Computed values

Pb3ZrNb2O9 (space group Pm), same cell size and shape as Pb3ZrTi2O9 | DFT (PBEsol) | average distance from each atom to its closest neighbor 2.105 angstrom | average distance from the Nb site to the atoms in its nearest-neighbour shell 2.002 angstrom
BiSbAs2O8 (space group Pm), +3% axial strain along [001] at fixed cross-section | rVV10 | average distance from each atom to its closest neighbor 1.793 angstrom | shortest O nearest-neighbour distance 1.701 angstrom | maximum first-shell bond length around oxygen 1.755 angstrom